Simulation summary

crystal	space group	system	theory	remark	result
CrNb2Ba3O9	P-3m1, #164	-	SevenNet-0 (machine-learned potential)	-	elastic constant C44 67.82 GPa; maximum phonon frequency at Γ (simulation cell) 560.1 cm⁻¹; isotropic Poisson ratio (VRH) 0.246; polycrystalline longitudinal elastic wave velocity v_l 5.774 km/s; transverse elastic wave velocity in the polycrystal 3.352 km/s; Debye temperature derived from elastic moduli 459.9 K
TiGeTe4	Cmc21	sheet, 2 layers	r2SCAN+D3(BJ)	-	cleaving energy 0.4 J/m2
Zn3ZrSc(001)	Cmcm, #63	8.5 Å film	PBEsol	-	γ_surf 1.7 J/m2
SnFeNbLi	F-43m, #216	-	DD-RSH-CAM	-	computed widest DOS gap near the Fermi level E_F 0.650 eV; computed gap between the highest occupied and lowest unoccupied levels 0.650 eV
AgNbZr2(110)	P4/mmm, #123	9.6 Å film	HSE06	-	workfunction 4.0 eV
TiGe2	P6222	(0001) surface, 11.3 Å film	HSE06	-	workfunction 4.1 eV
CoIr3(11-20)	R-3m, #166	6.7 Å film	r2SCAN	doubtful	workfunction 4.6 eV
VKCl6	F-43m, #216	-	r2SCAN+rVV10	-	computed widest DOS gap near the Fermi level E_F 0.853 eV; computed gap between the highest occupied and lowest unoccupied levels 0.853 eV
HfZrTi2N4	R-3m	(11-20) surface, 7.8 Å film	PBEsol	-	average DOS within approximately ±0.2 eV of the Fermi level 0.517 states/eV per atom
SiCO4	P1, #1	-	PBEsol	-	enthalpy of formation -1.9 eV per atom
MoNbZrN3	P-3m1, #164	neutral point defect Mo_Nb, 48-atom cell	r2SCAN	-	average DOS within approximately ±0.4 eV of the Fermi level 0.394 states/eV per atom
chalcopyrite ZnGeAs2	I-42d	Pb substituting for Ge, 1 in 10	HSE06	-	substitution energy 0.7 eV
ScSeS	P-1	(100) surface, 11.2 Å film	HSE06	-	mean nearest-neighbour (NN) spacing 2.444 Å; film thickness measured between the outermost atomic centers 9.998 Å; minimum interatomic distance 2.381 Å
GaFe4Hf5	P4/mmm, #123	-	HSE06	doubtful	spin polarization near the Fermi level 37.20 %
SnTi3(100)	I4/mmm, #139	6.0 Å film	r2SCAN	-	mean nearest-neighbour (NN) spacing 2.814 Å; film thickness measured between the outermost atomic centers 4.245 Å; minimum interatomic distance 2.773 Å
K3NbSe2Te2	Fmm2	-	r2SCAN	-	a 10.86 Å; unit-cell edge length b 12.54 Å; c lattice constant 8.581 Å